Simulation summary

[PBE] Bi1 Mg1 O6 Sr2 (Fm-3m) (remark: without LO-TO splitting): highest optical phonon frequency at Γ = 677 cm^-1